{"formula": "ordered TaW1.5Mo1.5", "sg": "Pmm2", "xc": "vdW-DF3-opt1", "N(E) within ~0.4 eV of EF [states/eV per atom]": 0.480}
{"formula": "VMo3S6Se2", "sg": "Cm", "case": "neutral vanadium-on-molybdenum antisite defect (next to 6 S), 24-atom cell", "xc": "rVV10", "N(E) within ~0.4 eV of EF [states/eV per atom]": 0.441, "spin polarization P close to the Fermi level [%]": -5.78, "total spin moment ms of the cell [μB]": 1.213, "largest atomic spin magnetic moment [μB]": 0.372}
{"formula": "Ba2Ir2Al7In", "sg": "P2/m", "xc": "r2SCAN meta-GGA", "remark": "doubtful", "N(E) within ~0.4 eV of EF [states/eV per atom]": 0.301}
{"formula": "L12 Cu3Au", "xc": "rev-vdW-DF2", "N(E) within ~0.4 eV of EF [states/eV per atom]": 0.292}
{"formula": "In3Cu2Au3Pd", "sg": "P-62m", "case": "v_In^{0}, 27-atom cell", "xc": "r2SCAN+SOC", "N(E) within ~0.4 eV of EF [states/eV per atom]": 0.308}
{"formula": "Cu6ScSi2", "sg": "P4/mmm", "xc": "HSE06 hybrid DFT", "N(E) within ~0.4 eV of EF [states/eV per atom]": 0.278}
{"formula": "Ba2SnBi2", "sg": "P4/mbm", "xc": "WC", "N(E) within ~0.4 eV of EF [states/eV per atom]": 0.496}
{"formula": "PtCo2Hf5", "sg": "Fmmm", "xc": "DFT (PBEsol)", "N(E) within ~0.4 eV of EF [states/eV per atom]": 1.060}
{"formula": "BaYCo4P4", "sg": "P4/mmm", "case": "neutral Y vacancy, 40-atom cell", "xc": "SOGGA11", "remark": "doubtful: the cells may be in different spin or electronic states, so their differences needn't come from the stated change", "N(E) within ~0.4 eV of EF [states/eV per atom]": 0.747}
{"formula": "Zr4SiC2", "sg": "P2_1/m", "case": "v_Zr^{0} (16-fold site), 28-atom cell", "xc": "MS-B86bl", "N(E) within ~0.4 eV of EF [states/eV per atom]": 0.490}
{"formula": "In3Au2PtY3", "sg": "P31m", "case": "H_i^{0}, 27-atom cell", "xc": "HSE06 hybrid DFT", "N(E) within ~0.4 eV of EF [states/eV per atom]": 0.360}
{"formula": "Ta2MoCo8Ni", "sg": "P3m1", "case": "neutral Ta vacancy (next to 10 Co, 3 Ni and 3 Ta), 36-atom cell", "xc": "DFT (PBEsol)", "N(E) within ~0.4 eV of EF [states/eV per atom]": 1.357, "spin polarization P close to the Fermi level [%]": -24.56, "total spin moment ms of the cell [μB]": 18.33, "largest atomic spin magnetic moment [μB]": 1.598}
{"formula": "Sc5SiTe4", "sg": "I4/m", "case": "Ni_Si, 1 in 4", "xc": "r2SCAN meta-GGA", "N(E) within ~0.4 eV of EF [states/eV per atom]": 0.464}
{"formula": "Ag5Pt7", "sg": "Pmm2", "case": "v_Pt^{0} (site 2 of 5), 36-atom cell", "xc": "r2SCAN meta-GGA", "N(E) within ~0.4 eV of EF [states/eV per atom]": 0.660}
{"formula": "Zr5Sb3Se", "sg": "P6_3/mcm", "case": "N_Se, 1 in 4", "xc": "SOGGA", "N(E) within ~0.4 eV of EF [states/eV per atom]": 0.536}
{"formula": "Zr5TiN6", "sg": "P-3m1", "xc": "mBEEF", "N(E) within ~0.4 eV of EF [states/eV per atom]": 0.343}